DFT results

compound & case & functional & remark & ²⁷Al isotropic hyperfine coupling constant [MHz] & ²⁷Al dipolar hyperfine coupling b (A$_{∥}$ = a$_{iso}$ + 2b) [MHz] \\
\hline
aluminium nitride & vacancy-Li pair (V$_{N}$–Li$_{Al}$), charge +2, spin 1/2, about Cs symmetry, nucleus: Al with 4 N at 1.89 to 1.90 Å, 2.87 Å from the atom with the most spin & r²SCAN on HSE06 geometries & the isotropic part lacks core polarization & 7.41 & 0.41 \\